Simulation summary

LaS2 (Pnma), F on S's site, site 4c at 0.1 0.25 0.66, in the growth that favours it most by r2SCAN with HSE06 band edges → formation energy for EF in the middle of the band gap 1.22 eV
zinc-blende boron nitride, Mg_B-V_B pair by HSE06 (remark: Mg_B–v_B can rearrange into a lower defect) → magnetic moment (q = -3) 1 μ_B
Mo4La3O16F (No. 2), Cl_O center, 2i site, fractional coordinates 0.45, 0.83, 0.0, growth regime where this defect forms most readily by r2SCAN with HSE06 band edges (remark: further charges may be stable) → formation energy for EF in the middle of the band gap 0.77 eV
CdZnTe2 (I-42d), (102) surface, ending in Te over Cd2Zn2Te2, from the bulk band edges by r2SCAN+rVV10 → electron affinity (EA) 4.01 eV
bismuth indium telluride (BiInTe2) (No. 166), (10-11) surface, In-terminated, with Te beneath by r2SCAN+rVV10 → vacuum work function 3.98 eV
aluminum tungsten oxide (AlWO4) (No. 12), H_i center by DD-RSH-CAM (remark: further charges may be stable) → (+/0) donor level above the valence band 2.21 eV, donor ionization energy (+/0) 0.76 eV
strontium magnesium nitride (Sr2MgN2) (No. 72), (010) surface, Sr-terminated, with N beneath, from the bulk band edges by r2SCAN → ionization potential 2.16 eV
La4Pt2Bi intermetallic (No. 63), (100) surface, La4Pt2Bi-terminated, with La4Pt2Bi beneath by r2SCAN → specific surface energy 0.97 J m⁻²